Computed values

α-cristobalite SiO$_{2}$(101) slab with 4.9 single Si–OH groups per square nanometer of surface, reaction Ta-O-H* + ZnEt2 → Ta-O-ZnEt* + C2H6 (next cycle's ligand exchange; following O-H* + TaCl5 → O-TaCl4* + HCl and then O-TaCl4* + H2O → O-TaCl3(OH)* + HCl and then O-TaCl3(OH)* + H2O → O-TaCl2(OH)2* + HCl and then O-TaCl2(OH)2* + H2O → O-TaCl(OH)3* + HCl and then O-TaCl(OH)3* + H2O → O-Ta(OH)4* + HCl; the grafted Ta is bonded to one O and one OH of the surface), 1.63 nm² cell
functional: r2SCAN+rVV10
remark: this method missed its lab check on barriers
E$_{a}$ (from the adsorbed state): 0.24 eV
saddle-point energy relative to the reactant asymptote: -0.55 eV
reverse barrier from an intermediate: 1.33 eV
overall ΔE‡ including the desorption step (greatest rise from any state to any that follows it): 0.24 eV

H-terminated Si(111) (one H per surface Si atom), etch step (*Si)3SiH + Br(g) → (*Si)3Si• + HBr(g) (Br• taking H), 1.15 nm² cell
functional: rev-vdW-DF2//r2SCAN+rVV10
remark: r2SCAN+rVV10 missed its lab check on barriers; a barrierless path may exist; semilocal DFT tends to lower or remove radicals' barriers; the saddle may be that of another motion
energy barrier measured from the path's initial state: 0.00 eV

hydroxylated monoclinic HfO$_{2}$($\bar{1}$11) surface bearing 2.3 terminal OH and 2.3 bridging OH per nm², reaction O-AlMe2* + H2O → O-AlMe(OH)* + CH4 (co-reactant's ligand exchange; following O-H* + AlMe3 → O-AlMe2* + CH4; the grafted Al is bonded to one O and one OH of the surface), 1.31 nm² cell
functional: RPBE//r2SCAN+rVV10
remark: r2SCAN+rVV10 missed its lab check on barriers; a higher saddle may lie on the way; the barrier may be largely the molecule's release from another site
E$_{a}$ (from the adsorbed state): 0.85 eV
saddle-point energy relative to the reactant asymptote: 0.15 eV
activation barrier for the reverse reaction, starting from the adsorbed products: 2.14 eV

β-Si$_{3}$N$_{4}$(0001) with 6.0 × 10^14 cm⁻² NH$_{2}$ and 6.0 × 10^14 cm⁻² NH, etch step (*N)2(*NH)Si(NH2) + HF(g) + HF(g) → (*N)(*NH)SiF(NH2) + *NH + HF(g) (HF breaking the Si-N back bond (to *N), with a second HF as the proton's relay), 1.50 nm² cell
functional: RPBE//r2SCAN+rVV10
remark: r2SCAN+rVV10 missed its lab check on barriers; a higher saddle may lie on the way; the saddle covers only a later part of the step
intrinsic activation energy (relative to the adsorbed reactant): 2.15 eV
saddle-point energy relative to the separated reactants: 1.29 eV

H-terminated Ge(110) (one H per surface Ge atom), etch step (*Ge)(*GeH)2Ge• + CF4(g) → (*Ge)(*GeH)2GeF + CF3(g) (the dangling bond taking F from CF4), 1.36 nm² cell
functional: rev-vdW-DF2//r2SCAN+rVV10
remark: r2SCAN+rVV10 missed its lab check on barriers; semilocal DFT tends to lower or remove radicals' barriers
energy barrier from the adsorbed reactants to the transition state: 1.25 eV
saddle-point energy relative to the separated-reactant asymptote: 1.13 eV
E$_{a}$,rev (from adsorbed products): 0.59 eV
effective activation energy E$_{a}$,eff (largest rise from any state to any subsequent state, desorption included): 1.25 eV